DFT results

a 3-atom Au cluster on Ru(0001), with a quarter layer of O in hcp hollows (2×2), lowest flat-lying form by r²SCAN+rVV10 (remark: the slab's magnetism may be an artefact) → shortest Au-Au distance within the cluster 2.71 Å, shortest distance to a surface Ru atom 2.61 Å, net Bader charge on the cluster -0.43 e, net Hirshfeld spin moment on the cluster 0.0 μB, adhesion energy against the free cluster frozen in this shape (positive if bound) 6.44 eV
beta-Si3N4 [P6_3/m], H interstitial defect, charge +1, atom: N with 1 H at 1.08 Å and 3 Si at 1.83 Å, 1.1 Å from the defect by HSE06 ΔSCF on r²SCAN geometries (remark: such values missed their lab check) → core-level N 1s binding-energy shift (relative to the same site in the perfect crystal) 2.27 eV, core-level N 1s binding-energy shift (relative to the mean over N's sites in the perfect crystal) 1.97 eV
gaseous NiCl2(NCMe)⁺, doublet, cation of: (acetonitrile)dichloronickel by ωB97X-D3(BJ) → shortest Ni-Cl distance (center to ligand) 2.150 Å, longest Ni-Cl distance (center to ligand) 2.197 Å, Ni-N distance 1.930 Å, Cl-Ni-Cl angle 73 degrees, smallest Cl-Ni-N angle 117 degrees, largest Cl-Ni-N angle 170 degrees
CuAl2 (θ phase) (211) twin boundary with Co on Al sites, segregation site: most compressed Al, boundary area per solute atom = 0.74 nm² by DFT (r2SCAN) (remark: not checked against measurements) → segregation energy from a substitutional site in bulk CuAl2 (negative if bound) -0.72 eV
Ni3Si [Pm-3m], slip by 1/6[11-2] on (111), between atomic planes 2.00 Å apart by PBEsol on r²SCAN geometries (remark: not checked against measurements; the energy rises all the way to the end) → unstable stacking fault energy (relaxed only along the normal) 693 mJ/m²
alpha-Al2O3 [R-3c], C on Al's site next to Ca on Al's site, charge 0, C1 symmetry, local vibrational mode: the 2nd highest of 3 by PBEsol at r²SCAN's lattice (remark: its lab check passed, but had no case like this) → harmonic wavenumber 1344 cm-1
HF/Si(110):H, with each top-layer Si bonded to a single H, non-dissociative adsorption, θ = 0.80 nm⁻² by RPA@PBEsol//r²SCAN+rVV10 (remark: not checked against measurements) → adsorption energy (negative if bound) -0.05 eV
anatase-phase TiO2 in which 2 Ga and 1 Mo replace Ti atoms in a cell of 16 formula units, lowest-energy configuration found, relaxed to zero stress, space group P-4m2 by DFT (PBEsol) (remark: not checked against measurements) → calculated band gap 2.24 eV
amorphous In-Ga-Zn-O (In:Ga:Zn = 1:2:1), O atom (bonded to 2 In, 1 Ga and 1 Zn at 1.93 to 2.32 Å), defect-free, melt-quenched sample 3 by HSE06 on r²SCAN geometries (remark: such values missed their lab check; a learned potential made the glass) → quadrupole coupling C_Q of ¹⁷O 3.29 MHz
third transition state in the aqueous cleavage of the Si-O bond of Si(OH)3-OSi(OH)3 (a cluster model of SiO2) by HF with H3O⁺, 3 further explicit waters, etchant at 1 mol/L, its parts already together, associative path; at this point: H transfer by ωB97M-V/SMD//B3LYP-D4 → Si-O Wiberg bond order (bond to the leaving group) 0.40, intrinsic atomic orbital charge on the central Si 1.93 e, intrinsic atomic orbital charge on the leaving O -0.92 e
the reaction RhCl(PF3)2* → Rh(PF3)2* + Cl* on Rh(111) precovered with 5.1 H per nm², 1.57 nm² cell by harmonic transition-state theory on RPBE//rev-vdW-DF2 (remark: may be too fast, as any rise to the separated fragments isn't counted) → log10 of the reaction probability per collision from the gas (300 °C, if the layer doesn't block it) 0.0
indium-doped wurtzite GaN (33.3% of cation sites), (0001) film, biaxial strain ε = -2%, one Ga32In16N48 quasirandom cell, no domain walls by r²SCAN+rVV10 (remark: not checked against measurements) → elastic constant C11 329 GPa, elastic constant C12 153 GPa, elastic constant C13 109 GPa, elastic constant C33 369 GPa, elastic constant C44 72 GPa
gallium arsenide (GaAs), interstitial B (B_i) diffusion, path: the lowest for long-range travel, charge +1 by DFT (r2SCAN) → migration barrier 0.75 eV
bare amorphous InGaZnO4, surface Ga atom (bonded to 3 O, and to N of the adsorbate; 1.9 Å below the adsorbate-free surface's top heavy atom) beside reacted ZrCp(NMe2)3 (split into C9H17N2Zr (on O and Zn) and C2H6N (on Ga)), coverage 0.86 per nm² by PBEsol ΔSCF on r²SCAN+rVV10 geometries (remark: its lab check passed, but had no case like this; one small patch, and a learned potential made the glass; its calibration, in a metal, may not carry over; other products may be lower) → core-level Ga 2p3/2 binding energy (from the vacuum level of the adsorbate-free surface, calibrated to one measured line) 1122.57 eV
gaseous MgH(iPr), name: hydrido(isopropyl)magnesium by binary-encounter-Bethe (BEB) theory on Hartree-Fock orbitals with an ωB97M-V threshold (remark: not checked against measurements) → total electron-impact ionization cross section at 10 eV 0.437 Å², total electron-impact ionization cross section at 12 eV 1.09 Å², total electron-impact ionization cross section at 15 eV 2.63 Å², total electron-impact ionization cross section at 20 eV 5.53 Å², total electron-impact ionization cross section at 30 eV 9.25 Å², total electron-impact ionization cross section at 50 eV 11.9 Å²
the gas-phase dissociative electron attachment e⁻ + Ru(allyl)2(cod) → Ru(allyl)(cod)⁻ + allyl, cod: 1,5-cyclooctadiene by B2GP-PLYP-D3(BJ)//ωB97X-D3(BJ) (remark: not checked against measurements) → thermochemical threshold energy at 0 K 1.34 eV